Computed values

compound & symmetry & case & method & remark & ⁶⁹Ga isotropic hyperfine coupling [MHz] & anisotropic part (A∥ − a_iso)/2 of the ⁶⁹Ga hyperfine interaction [MHz] \\
\hline
gallium nitride & - & Mn–H defect pair (Mn_Ga–Hᵢ), charge 0, spin 5/2, about C3v symmetry, nucleus: Ga with 4 N at 1.90 to 1.96 Å, 3.28 Å from the atom with the most spin, mean of 6 alike & DD-PBE0 on HSE06 geometries & the isotropic part lacks core polarization & 15.2 & 0.87 \\
beta-gallium oxide & - & Fe–Zr defect pair (Fe_Ga–Zr_Ga), charge +1, spin 5/2, on the Ga site with 6 O at a mean 2.00 Å and the Ga site with 6 O at a mean 2.00 Å, about C1 symmetry, nucleus: Ga with 4 O at 1.83 to 1.86 Å, 3.29 Å from the atom with the most spin & hybrid DFT (HSE06) & the isotropic part lacks core polarization & 5.39 & 0.83 \\
alpha-Al2O3 & R-3c & Ga on Al's site next to a vacancy of Al, charge 0, spin 3/2, about C1 symmetry, nucleus: Ga with 6 O at 1.87 to 2.06 Å, part of the defect, 2.03 Å from the atom with the most spin & DD-PBE0 on HSE06 geometries & a state with opposed spins is lower; the ground state is unsure; the isotropic part lacks core polarization & -29.8 & 0.82 \\